First-principles data

According to HSE06, the F_O defect in amorphous InGaZnO₄ (remark: a learned potential made the glass; not checked against measurements) has a standard deviation over sites of the reaction energy of filling the O vacancy (from ½F2, charge 0 when empty and +1 when filled, Fermi level at the conduction band minimum) of 0.41 eV and a standard deviation over sites of the reaction energy of filling the O vacancy (from ½F2, charge +2 when empty and +1 when filled, Fermi level at the conduction band minimum) of 0.47 eV.

At the DD-PBE0 level, fluorine substituting for oxygen in amorphous indium zinc oxide with In:Zn = 2:1 (remark: a learned potential made the glass; not checked against measurements; the sites that gave a value needn't be typical) shows a standard deviation over sites of the reaction energy of filling the O vacancy (from ½F2, charge 0 when empty and +1 when filled, Fermi level at the conduction band minimum) of 0.59 eV.

At the DD-PBE0 level, chlorine substituting for oxygen in amorphous indium gallium oxide with In:Ga = 1:1 (remark: a learned potential made the glass; not checked against measurements) shows a standard deviation over sites of the reaction energy of filling the O vacancy (from ½Cl2, charge +2 when empty and +1 when filled, Fermi level at the conduction band minimum) of 0.71 eV.